DFT results

crystal, space group, system, functional, remark, result
otherwise hydrogen-terminated Si(110) surface, -, "band of the bend of SiH bonded to three Si (6 modes per cell) at the reacting site before the step Cl* + H* → HCl(g) (at two bonded surface atoms (Si-Cl and Si-H)), 1.3 nm² surface cell", rev-vdW-DF2, -, intensity-weighted centroid of the harmonic frequencies 606 cm^-1
zincblende SeZn, "F-43m, no. 216", "H_i, charge +1, C3v symmetry, local vibrational mode: the highest of 2, mainly a stretch of Se-H", r2SCAN, -, ν_harm 2317 cm^-1; harmonic frequency calculated in the 64-atom host supercell with one k-point 2331 cm^-1; harmonic wavenumber with deuterium substituted for the hydrogen atom of the defect 1649 cm^-1
monoclinic O2Zr, -, "Si_Zr–Nb_Zr center, charge -1, C1 symmetry, local vibrational mode: the 2nd highest of 2, mainly a stretch of O-Si", PBEsol at r2SCAN's lattice, "its lab check passed, but had no case like this", ν_harm 823 cm^-1
wurtzite GaN, P63mc, "Al on Ga's site next to interstitial F, charge +1, Cs symmetry, local vibrational mode: the 2nd highest of 7", r2SCAN, may lie within the host's longitudinal optical band, ν_harm 778 cm^-1
gaseous Co(O)H, -, name: hydridooxocobalt, ωB97X-D3(BJ), -, "harmonic vibrational wavenumber (mode 1 of 4, in increasing order) 97 cm^-1; harmonic vibrational wavenumber (mode 2 of 4, in increasing order) 105 cm^-1; harmonic vibrational wavenumber (mode 3 of 4, in increasing order) 839 cm^-1; harmonic vibrational wavenumber (mode 4 of 4, in increasing order) 1801 cm^-1"
β-N4Si3, -, "Ti_Si–Mg_Si center, charge -2, C1 symmetry, local vibrational mode: the 4th highest of 4, mostly of atoms other than the defect's Mg, in a phonon gap", r2SCAN, "its lab check passed, but had no case like this", ν_harm 787 cm^-1; ω_harm (²⁶Mg substituted for ²⁴Mg at the defect Mg) 786 cm^-1
alpha-quartz O2Si, -, "Cu_i–B_Si center, charge +1, C1 symmetry, local vibrational mode: the 2nd highest of 3, mostly of atoms other than the defect's B, in a phonon gap", RPBE at r2SCAN's lattice, "its lab check passed, but had no case like this", ν_harm 918 cm^-1
monoclinic HfO2, "P21/c, no. 14", "V_O–C_O center, charge +4, at a 4-fold site of O and a 3-fold site of O, C1 symmetry, local vibrational mode: the only one", HSE06 at r2SCAN's lattice, "its lab check passed, but had no case like this", ν_harm 968 cm^-1
wurtzite OZn, -, "Mg_Zn, charge 0, C3v symmetry, local vibrational mode: the 2nd highest of 2, in a phonon gap", RPBE at r2SCAN's lattice, "its lab check passed, but had no case like this", ν_harm 305 cm^-1
gaseous SbFBr, -, name: bromofluoroantimony, ωB97X-D3(BJ), -, "harmonic vibrational wavenumber (mode 1 of 3, in increasing order) 151 cm^-1; harmonic vibrational wavenumber (mode 2 of 3, in increasing order) 280 cm^-1; harmonic vibrational wavenumber (mode 3 of 3, in increasing order) 625 cm^-1"
OH-terminated α-Al2O3(0001) with 15.3 bridging OH nm⁻², -, "band of the Hf-O stretch of O bonded to C and Hf (one mode per cell) at the reacting site after the step O-H* + Hf(MeCp)2Me(OMe) → O-Hf(MeCp)2(OMe)* + CH4, 1.4 nm² surface cell", r2SCAN+rVV10, "such values missed their lab check in r2SCAN+rVV10; the product may have lower forms; less sure, as it couples to atoms that were held", ν̃_harm 416 cm^-1; vibrational wavenumber in the harmonic approximation with hydrogen exchanged for deuterium 393 cm^-1
gaseous IrClBr2, -, name: dibromochloroiridium, ωB97X-D3(BJ), -, "harmonic vibrational wavenumber (mode 1 of 6, in increasing order) 69 cm^-1; harmonic vibrational wavenumber (mode 2 of 6, in increasing order) 84 cm^-1; harmonic vibrational wavenumber (mode 3 of 6, in increasing order) 98 cm^-1; harmonic vibrational wavenumber (mode 4 of 6, in increasing order) 286 cm^-1; harmonic vibrational wavenumber (mode 5 of 6, in increasing order) 295 cm^-1; harmonic vibrational wavenumber (mode 6 of 6, in increasing order) 415 cm^-1"
4H-CSi, -, "O_C–B_C center, 4H polytype, charge +1, Cs symmetry, local vibrational mode: the only one, mainly a stretch of Si-B", HSE06 at r2SCAN's lattice, may lie within the host's longitudinal optical band, ν_harm 986 cm^-1
"fluorinated hexagonal La2O3(0001), with 15.0 F per nm²", -, "band of the skeletal bend at La bonded to five F and three O (mixed with the antisymmetric La-F stretch of F bonded to three La; skeletal bend at La bonded to six F and two O; the lower in wavenumber of 2 such; one mode per cell), 1.2 nm² surface cell", PBEsol, such values missed their lab check in r2SCAN+rVV10; one of several forms of this termination, ν̃_harm 433 cm^-1
zircon-type HfO4Si, -, "H_i–V_O center, charge +1, Cs symmetry, local vibrational mode: the highest of 2, mainly a stretch of Si-H", RPBE at r2SCAN's lattice, "the H fills the vacancy; rough, as the stretch pulls hard on its neighbours", ν_harm 2053 cm^-1
gaseous PbF2, -, name: lead difluoride, ωB97X-D3(BJ), -, "harmonic vibrational wavenumber (mode 1 of 3, in increasing order) 165 cm^-1; harmonic vibrational wavenumber (mode 2 of 3, in increasing order) 530 cm^-1; harmonic vibrational wavenumber (mode 3 of 3, in increasing order) 553 cm^-1"